compound  case  theory  remark  result
gaseous Si(vinyl)Cl2  name: dichloro(vinyl)silicon  binary-encounter-Bethe (BEB) theory on Hartree-Fock orbitals with an ωB97M-V threshold  this method missed its lab check  peak total electron-impact ionization cross section 13.7 Å²
gaseous WF(NH2)  name: amidofluorotungsten  binary-encounter-Bethe (BEB) theory on G0W0 levels//ωB97X-D3(BJ)  not checked against measurements; a ground state's spin is unsure  peak total electron-impact ionization cross section 10.2 Å²; electron energy at the peak of the ionization cross section 72 eV
gaseous Co(CO)(NO)  name: carbonyl(nitrosyl)cobalt  binary-encounter-Bethe (BEB) theory on G0W0 levels//ωB97X-D3(BJ)  not checked against measurements; spin-contaminated  peak total electron-impact ionization cross section 10.6 Å²; electron energy at the peak of the ionization cross section 101 eV
gaseous Ti(OMe)4(SMe2)  name: (dimethyl sulfide)tetramethoxotitanium  binary-encounter-Bethe (BEB) theory on Hartree-Fock orbitals with an ωB97M-V threshold  not checked against measurements  peak total electron-impact ionization cross section 29.5 Å²; electron energy at the peak of the ionization cross section 82 eV